AuU(PO4)2 (C2/m, #12) was studied in r²SCAN+U, where its spacing between the uppermost valence band and the next one of like spin equals 0.00 eV.
RhAuSn4 (P4/mmm, #123) was studied in r2SCAN, where its unscreened Drude plasma frequency ħω_p equals 5.51 eV, its minimum Drude plasma frequency over polarization directions equals 5.34 eV, its lowest bulk plasmon energy equals 14.07 eV, its localized surface plasmon resonance quality factor −ε_1/ε_2 at 633 nm equals 0.20, its absorptance averaged over the solar spectrum in the opaque limit equals 36 % and its VLT (10 nm film) equals 20 %.
RbBS3 (P21/c) was studied in r2SCAN, where its absolute value of the nuclear quadrupole coupling constant of boron equals 0.384 MHz and its position of the highest-frequency peak in the boron NQR spectrum equals 0.192 MHz.
Cr3Nb(PO4)6 (R3, #146) was studied in r²SCAN+U, where its enthalpy of formation equals -2.33 eV atom⁻¹.
Within r2SCAN, the 237Np Mössbauer spectrum of TlMgNpCl6 (P-31c, #163) is found to have a neptunium isomer shift referenced to NpAl2 of 29 mm/s.
YCuOS (Pmmn, #59) was studied in r2SCAN, where its band gap pressure coefficient equals 36.2 meV/GPa, its theoretical bandgap volume deformation potential α_V equals -3.76 eV, its theoretical slope of the minimum direct gap vs. ln(V/V_0) equals -3.76 eV and its bulk modulus −V(∂P/∂V) equals 104 GPa.
Within r²SCAN+U+rVV10, C4H14Br2N2NiO6 (P21/c, #14) is found to have an elastic constant C44 of 14.3 GPa, an elastic constant C55 of 11.7 GPa, an elastic constant C66 of 9.2 GPa, an elastic constant C15 of -2.1 GPa, an elastic constant C25 of 3.7 GPa and an elastic constant C35 of -1.6 GPa.
Within r2SCAN, MgMnPd2 (P4/mmm, #123) is found to have an average volume per atom of 15.3 Å³ per atom.
Within r2SCAN, GdNiP (P63/mmc, #194) is found to have a normalized first moment of the occupied P 3p projected density of states about E_F of -3.81 eV.
Within r2SCAN, EuGaGe (P63/mmc, #194) is found to have an occupation n_5d per Eu atom of 1.7, a normalized first moment of the occupied Eu 5d projected density of states about E_F of -3.04 eV, an occupation n_4f per Eu atom of 6.8, a normalized first moment of the occupied Eu 4f projected density of states about E_F of -0.41 eV, an occupation n_4s per Ga atom of 1.0 and a normalized first moment of the occupied Ga 4s projected density of states about E_F of -7.01 eV.
Bi(TeO3)F (P21/m, #11) was studied in r²SCAN shifted to the HSE06 gap + SOC, where its direct absorption onset at α = 1 μm⁻¹ equals 4.24 eV, its theoretical optical absorption onset relative to E_g equals 0.10 eV, its direct absorption onset at α = 10 μm⁻¹ equals 4.39 eV, its direct optical absorption coefficient α at λ = 589 nm equals 0.00 per μm and its ideal solar cell efficiency for a 0.5 μm thick absorber with direct absorption only equals 0.0 %.
Sr2Pd3InSn4 (P-4m2, #115) was studied in r2SCAN, where its interband ε_2 at 0.5 eV equals 78, its interband ε_2 at 0.75 eV equals 40, its interband ε_2 at 1 eV equals 24, its interband ε_2 at 1.25 eV equals 17, its interband ε_2 at 1.5 eV equals 14 and its interband ε_2 at 2 eV equals 12.
Within r²SCAN+rVV10, C20H15N2OP (P-1, #2) is found to have an enthalpy of formation of -0.03 eV atom⁻¹.
Ba6RhAs2I3 (C2/m, #12) was studied in r²SCAN+rVV10, where its electron effective mass along a direction 11° from [100] equals 1.1 m_e, its electron mass 11° off the ab-plane normal equals 1.5 m_e and its conduction-band effective mass along b equals 1.7 m_e.
BaCuBiSb (P4/nmm, #129) was studied in r²SCAN+rVV10, where its interband ε_2 at 0.5 eV equals 28, its interband ε_2 at 0.75 eV equals 11, its interband ε_2 at 1 eV equals 3.7, its interband ε_2 at 1.25 eV equals 1.7, its interband ε_2 at 1.5 eV equals 1.4 and its interband ε_2 at 2 eV equals 3.4.
Mg5Pt6Sn (Cmmm, #65) was studied in r2SCAN, where its real relative permittivity (n² − k²) at 633 nm equals -5.8 and its imaginary permittivity ε″ at 633 nm equals 14.